Within RPBE, a (010)-oriented surface of ZnPbS₂ in Cm (film 5.7 angstroms in thickness) (remark: doubtful: the cells may differ in a second way, such as a distortion that only some of them made, so their differences needn't come from the stated change) is found to have an electron affinity (EA) of 4.1 eV. A (110)-oriented surface of ordered Sc₀.₅Al₀.₅N in P4/mmm (film 6.5 angstroms in thickness) was studied in rev-vdW-DF2, where its electron affinity (EA) equals 2.7 eV. A 2D sheet of YOI in P4/nmm (number of layers: 2) was studied in HSE06@PBE, where its electron affinity (EA) equals 2.2 eV. Within DFT-PBE, the (110) surface of SnPtS4 in Imma (7.6 Å film) is found to have an electron affinity (EA) of 5.2 eV. A (112̄0)-oriented surface of CdPbSeTe in R3m (film 4.4 angstroms in thickness) was studied in DFT-HSE06, where its electron affinity (EA) equals 3.0 eV. Within HSE06@PBE, a (100)-oriented surface of ordered NaCl₀.₆Br₀.₄ in C2/m (film 13.6 angstroms in thickness) is found to have an electron affinity (EA) of 1.7 eV. A (110) slab of ordered Mg₀.₅Zn₀.₅O (slab thickness ca. 8 Å, Miller indices {100} referred to the underlying cubic lattice) was studied in DFT-PBEsol, where its electron affinity (EA) equals 3.3 eV. Within DFT (LDA), a (112̄0)-oriented surface of rhombohedral GeTe (film 12.7 angstroms in thickness) is found to have an electron affinity (EA) of 4.2 eV. Experiment gives GeTe (R3m) an electron affinity of 4.2 eV (2e+20 carriers per cm³, from Al-Al2O3-GeTe junction, tunnelling). A (001) slab of Al₂Si₂O₇ (thickness t ≈ 9 Å (ordered-cell indices), In substitution at the outermost Al sites) was studied in DFT-PBEsol, where its electron affinity (EA) equals 2.9 eV. A 2D sheet of PtSnSSe₃ in Pm (1 layer thick) was studied in DFT (LDA) (remark: doubtful), where its electron affinity (EA) equals 4.9 eV. A (112̄0)-oriented surface of α-AlLiO₂ in R3̄m (film 14.0 angstroms in thickness) was studied in AM05 (remark: doubtful), where its electron affinity (EA) equals 2.8 eV. A 2D sheet of ordered AlTe₀.₅Se₀.₅ was studied in MS2 (remark: doubtful), where its electron affinity (EA) equals 3.6 eV.